First-principles data

- monoclinic GaMnCuS₃ (space group No. 8): r2SCAN+rVV10 total magnetic moment per atom 0.00 μB/atom
- A15 Ti3Ir (space group Pm-3n), (321) surface: r2SCAN+rVV10 work function φ 3.75 eV
- monoclinic NbTaO₂N₂ (space group No. 12): DFT-r2SCAN low-frequency dielectric constant 39.9
- triclinic Zn₂₄CdMg₇O₃₂ (space group No. 1): r2SCANh formation enthalpy -1.92 eV per atom
- tetragonal TiPtSr₂O₆ (space group No. 87), interstitial Zn atom (Znᵢ): the study of a defect (r2SCAN, against HSE06's band edges) ΔEf of the defect at midgap under optimal growth conditions for its formation 5.21 eV, interstitial E_f at EF = Eg/2 (elemental chemical potential) 2.46 eV
- CaAg7(P2O7)4 (space group C2): DFT-r2SCAN (remark: the magnetic order is undecided) maximum atomic magnetic moment μ_max 0.46 μB, μ_0M_s 0.02 T
- tetragonal HgLi₂SiSe₄ (space group No. 121): r2SCANh V/N 23.9 Å3/atom
- Sr2RhO3 (space group Immm), interstitial C: DFT-r2SCAN volume change on inserting one C atom 18.9 Å3, Δμ_tot of the cell upon incorporation of a single C atom 2.89 μB
- tetragonal NbTaCu₆Te₈ (space group No. 115), (110) slab: r2SCAN+rVV10 IP 4.55 eV
- orthorhombic Be₂Nb₃B₂ (space group No. 71): DFT-r2SCAN shear modulus 190 GPa, tensile modulus 446 GPa
- rhombohedral CaGeB₂O₆ (space group No. 148): DFT-r2SCAN formation enthalpy -2.60 eV per atom
- monoclinic SnIn₂S₄ (space group No. 12): DFT-r2SCAN ρ_calc 4.64 g cm⁻³, energy above the convex hull of competing phases 52 meV per atom, atomisation energy per atom 3.47 eV per atom [expt.: In11Sn5.5S22 (alloy): density 4.99 g/cm³ (single crystal, monoclinic, a = 1563.6 pm cell, X-ray)]